DFT results

Ga dangling bond (backed by three N) with added Cl near the interface of Al2O3 on Al0.25Ga0.75N(0001), d = 0.8 Å into Al0.25Ga0.75N, interface 1: Ga-polar Al0.25Ga0.75N(0001)/Al2O3 by HSE06 (remark: one site in one model; shallow levels aren't counted; a lower structure may be missing; the passivant also bonds to other atoms) => preferred charge state in the p-type limit (Fermi level at the Al0.25Ga0.75N VBM) 2 e, stable charge state for the Fermi level at the Al0.25Ga0.75N conduction band minimum 0.00 e
H interstitial at Si3N4/polar Al0.25Ga0.75N interfaces, 1.4 Å into the amorphous Si3N4 from interface 1, the metal face, (0001), of Al0.25Ga0.75N against Si3N4, bonded to 1 N at charge +1, bonded to 1 Si at charge -1 by TASK (remark: one site in one model; shallow levels aren't counted; the defect moves or rebonds away from this site) => preferred charge state in the p-type limit (Fermi level at the Al0.25Ga0.75N VBM) 1 e, stable charge state for the Fermi level at the Al0.25Ga0.75N conduction band minimum -1 e